interstitial H in amorphous In-Ga-Mg oxide (In:Ga:Mg = 1:1:1), 154-atom sample no. 3 | HSE06 (relaxed in HSE06) + transition-state theory with r2SCAN prefactors (remark: a learned potential made the glass; the activation energy is too high, to judge by measurements on In-Ga-Zn oxides) | log10 of the defect's diffusivity in cm²/s (at 100 °C, Fermi level at the conduction band minimum, with trapping at charge -1): -21.1 | log10 of the defect's diffusivity in cm²/s (at 200 °C, Fermi level at the conduction band minimum, with trapping at charge -1): -16.8 | log10 of the defect's diffusivity in cm²/s (at 300 °C, Fermi level at the conduction band minimum, with trapping at charge -1): -14.1 | log10 of the defect's diffusivity in cm²/s (at 400 °C, Fermi level at the conduction band minimum, with trapping at charge -1): -12.1
o-hafnium(IV) oxide in Pca2_1, Zr–Ta defect pair (Zr_Hf–Ta_Hf), charge 0, spin 1/2, about C1 symmetry, nucleus: Hf with 7 O at 2.04 to 2.26 Å, 3.38 Å from the atom with the most spin | DD-PBE0 on HSE06 geometries (remark: hardly checked against measurements for such a metal; the electron may be partly the host's own; the isotropic part lacks core polarization) | isotropic ¹⁷⁷Hf hyperfine coupling a: 13.2 MHz | axial ¹⁷⁷Hf hyperfine coupling b (A∥ = a + 2b): -0.39 MHz